First-principles data

According to SCAN, MgZnSe2 [P3m1] has a hole mass (harmonic mean over directions) of 0.400 m_e.
At the PBEsol level, zinc-blende AlAs [F-43m] shows a hole mass (harmonic mean over directions) of 0.230 m_e, a shear modulus (Hill average) of 39.41 GPa, a Young's modulus (Hill average) of 100.1 GPa, an elastic constant C11 of 107.8 GPa, an elastic constant C12 of 54.60 GPa and an elastic constant C44 of 51.27 GPa. As measured, AlAs (F-43m) has a shear modulus of 42.4 GPa, a Young's modulus of 116 GPa, a C11 of 120.2 GPa, a C12 of 57.5 GPa (zincblende) and a C44 of 57 GPa (zincblende, 298 K).